Calculated properties

| formula | method | remark | rate per path of hopping in the easiest direction (25 °C) [s⁻¹] | rate per path of hopping in the easiest direction (100 °C) [s⁻¹] | rate per path of hopping in the easiest direction (250 °C) [s⁻¹] | rate per path of hopping in the easiest direction (400 °C) [s⁻¹] |
|---|---|---|---|---|---|---|
| a single Mo adatom on two layers of pseudomorphic Ag on Mo(110) | transition-state theory on PBEsol with r2SCAN+rVV10's prefactor | not checked against measurements; the added element's arrangement is assumed | 6.8e+06 | 8.7e+07 | 1.6e+09 | 8e+09 |
| single Mo adatom on the Cu(100) surface alloy with 25 at.% Ga in the outermost layer | transition-state theory on RPBE with r2SCAN+rVV10's prefactor | not checked against measurements; the adatom is metastable, as it's lower once it enters or rearranges the surface; the added element's arrangement is assumed | 28000 | 1.1e+06 | 7.4e+07 | 7.6e+08 |
| a single Cu adatom on two layers of pseudomorphic Pd on W(110) | transition-state theory on PBEsol with r2SCAN+rVV10's prefactor | not checked against measurements; the added element's arrangement is assumed | 3000 | 200000 | 2.4e+07 | 3.4e+08 |
| single W adatom on one layer of pseudomorphic Au on Ru(0001) | transition-state theory on RPBE with r2SCAN+rVV10's prefactor | not checked against measurements; a lower route may have been missed; a lower site may have been missed; the adatom is metastable, as it's lower once it enters or rearranges the surface; functionals disagree on its spin; the added element's arrangement is assumed | 24000 | 980000 | 6.6e+07 | 6.9e+08 |
| isolated Ru adatom on 2 ML of pseudomorphic Mo on Ta(110) | transition-state theory on r2SCAN+rVV10 | not checked against measurements; the added element's arrangement is assumed | 38 | 5100 | 1.4e+06 | 3e+07 |